DFT results

Cs2PbSbF [No. 160] by HSE06 with spin-orbit coupling → HSE06-calculated overall uniaxial share of spin polarisation at the conduction band edge 50 %, offset of the smallest direct gap above the band gap from the HSE06 hybrid functional with spin-orbit interaction 0.00 eV, HSE06 VBM valley splitting 0.000 meV, Rashba-like share of the spin pattern at the bottom of the conduction band (HSE06 hybrid functional) 100 %, Rashba-like share of the spin pattern at the top of the valence band (HSE06 hybrid functional) 0.00 %
Sr2AgHgCdV3O12 [No. 73], temperature: 300 by Boltzmann equation in r2SCAN → orientation-averaged phonon thermal conductivity at 300 K from r²SCAN Boltzmann transport calculations 0.98 W/mK, r2SCAN BTE phonon thermal conductivity κph in the direction of poorest heat conduction at 300 K 0.90 W/mK, lattice thermal conductivity anisotropy ratio κ_max/κ_min at 300 K (BTE, r2SCAN) 1.13, mean relative phonon linewidth at 300 K (r2SCAN) 6.7 %, wave-like tunneling fraction of the lattice thermal conductivity at 300 K calculated with r2SCAN 66 %